Relaxed structures from a DFT study of these cases:
- HfCl4 adsorbed on a full inhibitor layer of p-toluidine (bound by toluidine + OH* → C7H8N* + H2O; 4.2 per nm²) on amorphous HfO2 with 6.7 OH per nm²
- the reaction [C7H8N]* + HfCl4 → Cl* + [C7H8N]HfCl3 at a full inhibitor layer of p-toluidine (bound by toluidine + OH* → C7H8N* + H2O; 4.2 per nm²) on amorphous HfO2 with 6.7 OH per nm²
- the reaction O-H* + HfCl4 → O-HfCl3* + HCl at a full inhibitor layer of p-toluidine (bound by toluidine + OH* → C7H8N* + H2O; 4.2 per nm²) on amorphous HfO2 with 6.7 OH per nm²
- HfCl4 adsorbed on a full inhibitor layer of p-toluidine (bound by toluidine + OH* → C7H8N* + H2O; 4.2 per nm²), less one molecule per cell, on amorphous HfO2 with 6.7 OH per nm²
- the reaction HfCl4 → HfCl3* + Cl* at a full inhibitor layer of p-toluidine (bound by toluidine + OH* → C7H8N* + H2O; 4.2 per nm²), less one molecule per cell, on amorphous HfO2 with 6.7 OH per nm²
- the reaction O-H* + HfCl4 → O-HfCl3* + HCl at a full inhibitor layer of p-toluidine (bound by toluidine + OH* → C7H8N* + H2O; 4.2 per nm²), less one molecule per cell, on amorphous HfO2 with 6.7 OH per nm²
- the reaction [C7H8N]* + HfCl4 → Cl* + [C7H8N]HfCl3* at a full inhibitor layer of p-toluidine (bound by toluidine + OH* → C7H8N* + H2O; 4.2 per nm²), less one molecule per cell, on amorphous HfO2 with 6.7 OH per nm²

They can include metastable forms and reference structures, such as a clean host or a free molecule. Learned potentials proposed many of the starting structures, and made any amorphous part.

A slab (C21ClH34Hf28N3O59), relaxed in r2SCAN+rVV10 with the first 49 atoms held:
146
Lattice="11.0452 0 0 -0.3012 10.8186 0 0 0 32.5" pbc="T T F"
H 3.936 6.808 6
O 4.147 7.473 6.655
H 0.503 1.544 7.021
H 2.618 3.776 7.005
O 1.034 0.885 7.479
O 1.971 3.436 7.627
H 6.892 8.544 7.691
O 1.544 9.102 7.869
O 9.528 8.735 8.066
Hf 3.057 7.979 8.209
H 4.377 10.627 8.22
O 2.018 6.307 8.3
O 4.565 9.685 8.312
O 6.901 8.257 8.61
Hf -0.088 9.996 8.559
O 10.165 4.413 8.75
Hf 2.333 1.742 8.914
O 4.261 1.958 8.916
Hf 1.026 4.792 8.981
H 6.879 6.044 8.958
O 9.872 0.572 9.287
O 6.962 5.309 9.578
O 7.571 2.533 9.751
Hf 8.725 8.243 9.782
O 1.72 0.124 9.932
Hf 5.617 9.168 10.042
O 1.548 3.061 10.13
Hf 8.717 4.309 10.109
O 3.958 7.954 10.117
Hf 5.618 2.347 10.356
O 9.403 6.454 10.389
O 10.53 9.066 10.431
O 5.564 0.263 10.567
Hf 8.797 1.012 10.78
O 7.66 9.826 10.836
O 0.983 5.385 10.872
O 5.046 4.194 10.951
O 6.887 7.56 10.973
O 9.74 2.813 11.216
Hf 6.206 5.764 11.69
O 1.466 8.172 11.661
Hf 0.733 10.249 11.7
Hf -0.152 6.857 11.828
Hf 0.517 3.438 11.92
O 7.726 4.499 11.956
O 4.279 2.079 12.061
O 6.846 1.814 12.203
Hf 3.387 7.977 12.179
O 5.192 9.052 12.168
O 9.955 0.161 12.263
O 0.973 1.477 12.333
O 4.163 6.111 12.319
Hf 5.189 0.306 12.642
O 10.299 5.036 12.596
O 2.801 10.174 12.566
Hf 4.006 4.009 12.73
O 9.404 8.1 12.784
Hf 7.367 8.642 12.788
O 2.079 3.837 13.17
O 6.77 6.834 13.482
O 6.688 10.427 13.532
Hf 7.465 3.138 13.614
O 5.735 4.232 13.615
O 0.454 9.91 13.729
O 0.402 6.881 13.898
Hf 10.761 1.047 13.972
O 10.932 3.139 14.233
O 3.004 8.097 14.236
O 8.831 1.713 14.272
O 4.429 0.205 14.53
Hf 10.203 5.171 14.575
Hf 10.151 8.606 14.732
O 8.266 4.701 14.808
Hf 2.268 10.088 14.752
H 5.783 4.893 14.889
O 7.986 8.753 14.89
O 1.557 1.214 15.046
O 6.507 1.875 15.03
O 3.195 5.184 14.953
Hf 7.905 0.143 15.174
Hf 1.776 3.279 15.154
O 3.827 2.847 15.378
Hf 1.903 6.834 15.371
O 9.629 10.54 15.409
Hf 7.441 6.679 15.541
O 9.506 6.855 15.575
O 0.758 5.064 15.778
O 5.846 5.289 15.845
O 0.998 8.616 15.863
Hf 4.94 1.315 16.121
Cl 5.567 8.216 16.424
Hf 4.116 4.586 16.593
O 3.16 10.653 16.689
O 6.664 0.194 16.889
H 6.179 10.117 17.236
H 0.409 1.587 17.269
N 3.076 6.462 17.308
H 3.861 7.133 17.283
N 2.222 3.574 17.4
O 5.204 2.957 17.537
H 2.605 10.633 17.481
N 7.664 6.154 17.611
H 1.554 4.275 17.715
H 8.687 8.618 17.707
H 7.278 5.248 17.85
H 6.051 3.031 17.986
H 0.466 6.411 17.972
C 1.125 1.472 18.075
C 2.116 2.439 18.272
C 2.527 6.43 18.623
H 0.033 10.379 18.625
C 8.018 6.84 18.739
C 8.541 8.148 18.677
C 1.075 0.321 18.849
C 1.145 6.355 18.819
C 2.987 2.254 19.347
H 3.726 3.016 19.562
H 4.436 6.507 19.615
C 3.36 6.407 19.746
H 9.236 9.866 19.74
C 8.855 8.854 19.829
C 1.985 0.111 19.89
C 7.843 6.299 20.033
C 2.923 1.112 20.137
H 7.436 5.295 20.125
C 0.618 6.218 20.096
H 1.479 8.799 20.086
H 10.586 6.174 20.218
C 1.631 9.679 20.712
H 3.623 0.993 20.957
C 2.822 6.28 21.019
C 8.683 8.311 21.102
C 1.445 6.168 21.218
C 8.165 7.015 21.173
H 2.548 9.538 21.285
H 0.795 9.711 21.417
H 3.488 6.272 21.876
H 8.005 6.557 22.145
H 9.232 10.128 22.114
C 9.041 9.078 22.342
C 0.866 6.001 22.592
H 10.863 6.301 22.611
H 9.941 8.678 22.822
H 0.914 4.957 22.916
H 8.241 9.038 23.085
H 1.41 6.593 23.331

A molecule (C7Cl3H8HfN), relaxed in r2SCAN+rVV10:
20
C7Cl3H8HfN
C 0.727 -2.933 1.739
C 0.288 -1.68 1.039
C 1.164 -0.945 0.242
C 0.757 0.209 -0.41
C -0.555 0.669 -0.282
N -0.965 1.839 -0.936
C -1.441 -0.061 0.515
C -1.021 -1.213 1.16
H 0.185 -3.805 1.366
H 1.791 -3.115 1.594
H 0.538 -2.873 2.813
H 2.189 -1.281 0.127
H 1.471 0.751 -1.023
H -1.946 2.037 -0.756
H -2.464 0.281 0.628
H -1.728 -1.761 1.774
Hf -0.003 3.146 -2.103
Cl 0.808 1.991 -3.944
Cl -1.58 4.749 -2.654
Cl 1.782 3.996 -0.891
